First-principles data

BiSbTe$_3$ (space group R3m, No. 160) / r2SCAN+rVV10 and r2SCAN / single-crystal elastic constant C11 73.0 GPa / single-crystal elastic constant C12 19.2 GPa / single-crystal elastic constant C13 18.6 GPa / single-crystal elastic constant C33 32.5 GPa / single-crystal elastic constant C44 19.5 GPa / single-crystal elastic constant C14 -10.2 GPa
barium gallium aluminum oxide BaGaAlO$_4$ (space group C2, No. 5) / r2SCAN / single-crystal elastic constant C11 123 GPa / single-crystal elastic constant C12 64.0 GPa / single-crystal elastic constant C13 49.8 GPa / single-crystal elastic constant C22 118 GPa / single-crystal elastic constant C23 50.1 GPa / single-crystal elastic constant C33 138 GPa
terbium gallium oxide Tb$_3$GaO$_6$ (space group Cmc2$_1$, No. 36) / r2SCAN / single-crystal elastic constant C11 267 GPa / single-crystal elastic constant C12 86.5 GPa / single-crystal elastic constant C13 98.0 GPa / single-crystal elastic constant C22 255 GPa / single-crystal elastic constant C23 96.6 GPa / single-crystal elastic constant C33 312 GPa
Ga8O5(BO4)(BO3)3 (space group Cm) / r2SCAN / single-crystal elastic constant C44 75.8 GPa / single-crystal elastic constant C55 75.9 GPa / single-crystal elastic constant C66 77.0 GPa / single-crystal elastic constant C15 0.3 GPa / single-crystal elastic constant C25 4.0 GPa / single-crystal elastic constant C35 -0.2 GPa
Ga$_5$O$_8$H (space group P6$_3$mc, No. 186) / r2SCAN / single-crystal elastic constant C11 363 GPa / single-crystal elastic constant C12 158 GPa / single-crystal elastic constant C13 107 GPa / single-crystal elastic constant C33 300 GPa / single-crystal elastic constant C44 56.0 GPa
wurtzite InP (space group P63mc) / r2SCAN+rVV10 and r2SCAN / single-crystal elastic constant C11 119 GPa / single-crystal elastic constant C12 52.2 GPa / single-crystal elastic constant C13 38.8 GPa / single-crystal elastic constant C33 139 GPa / single-crystal elastic constant C44 27.6 GPa
copper manganese indium telluride CuMnInTe$_3$ (space group Cm, No. 8) / r2SCAN+rVV10 and PBEsol+U / single-crystal elastic constant C44 21.3 GPa / single-crystal elastic constant C55 18.5 GPa / single-crystal elastic constant C66 12.5 GPa / single-crystal elastic constant C15 -1.8 GPa / single-crystal elastic constant C25 -5.0 GPa / single-crystal elastic constant C35 7.4 GPa
copper aluminum bromide CuAlBr$_4$ (space group P$\bar{4}$2c, No. 112) / r2SCAN+rVV10 and r2SCAN / single-crystal elastic constant C11 25.4 GPa / single-crystal elastic constant C12 9.5 GPa / single-crystal elastic constant C13 17.2 GPa / single-crystal elastic constant C33 31.9 GPa / single-crystal elastic constant C44 15.9 GPa / single-crystal elastic constant C66 8.9 GPa